- CrMg2AuN (space group P4/mmm): PET-OMat-S (machine-learned potential) (remark: not the ground state) ΔH<sub>f</sub> -0.46 eV atom⁻¹
- InAl<sub>5</sub>As<sub>5</sub>Sb (space group Cm): r²SCAN ΔH<sub>f</sub> -0.51 eV atom⁻¹
- CuInW2O8 (space group C2/c): r²SCAN (remark: doubtful: it includes the strain energy of another functional's geometry) ΔH<sub>f</sub> -2.01 eV atom⁻¹
- rutile SnO<sub>2</sub> (space group P4<sub>2</sub>/mnm): PBEsol ΔH<sub>f</sub> -1.78 eV atom⁻¹; vs measured: formation enthalpy = -577.6 kJ/mol (298 K)